[HSEsol] potassium magnesium zinc phosphide (K₂MgZnP₂) [P-4m2]: atomic volume = 23 Å^3/atom
[r2SCAN+rVV10] Mn₂GeTe₃ [P6₃/mmc]: atomic volume = 25 Å^3/atom